alpha-quartz SiO₂, Ga on the Si site, in its lowest form at each charge
functional: DD-r²SCAN
remark: the supercell may bias an open shell's anisotropy; not checked against measurements
lowest principal value of the force dipole tensor at defect charge q = 0 (positive when it dilates the crystal): 0.9 eV
median of the three elastic dipole tensor eigenvalues for the defect with charge 0 (positive when the crystal tends to expand): 1.2 eV
elastic dipole tensor, max. principal value (q = 0, > 0 for expansion): 4.3 eV

beta-Si₃N₄ (space group #176), Mg–vacancy defect pair (Mg_Si–v_N), in its lowest form at each charge
functional: DD-r²SCAN
remark: not checked against measurements
lowest principal elastic dipole moment at charge +1 and E_F = E_v (positive sign: defect expands the lattice): 13.5 eV
median eigenvalue of P_ij for q = +1 and E_F = E_v (positive = lattice expansion): 15.0 eV
highest elastic dipole principal value for the defect with charge +1, Fermi level at the top of the valence band (expansion positive): 24.3 eV

monoclinic ZrO₂ (space group #14), Pd on the Zr site, in its lowest form at each charge
functional: r²SCAN
remark: not checked against measurements
lowest principal value of the force dipole tensor at defect charge q = 0 (positive when it dilates the crystal): -10.5 eV
median of the three elastic dipole tensor eigenvalues for the defect with charge 0 (positive when the crystal tends to expand): -1.4 eV
elastic dipole tensor, max. principal value (q = 0, > 0 for expansion): 3.9 eV

theta-TaN (space group P-6m2), Zn on Ta's site
functional: r²SCAN
remark: not checked against measurements
minimum principal component of the elastic dipole tensor (positive = expansive): -5.9 eV
intermediate eigenvalue of the elastic dipole tensor (positive for lattice expansion): 1.1 eV
highest principal component of the elastic dipole tensor, P_max (positive for expansion of the host): 1.1 eV